Q: What does ωB97X-D3(BJ) give for gaseous MnCp(CO)2(PF3) (name: dicarbonyl(cyclopentadienyl)(trifluorophosphine)manganese)?
A: The Cp(centroid)–Mn–P is 123 deg.